DFT results

LiSr$_2$CuO$_4$ (lithium strontium copper oxide) [P4/mmm, #123] by r²SCAN → m$_h$* (harmonic average over directions) 1.039 m₀
B$_2$NP [P-4m2, #115], +2% uniaxial deformation along [001], cell otherwise fixed by r²SCAN → average nearest-neighbor distance 1.749 Å, min. B–1NN distance 1.698 Å, d$_{max}$ from B to its first coordination shell 1.900 Å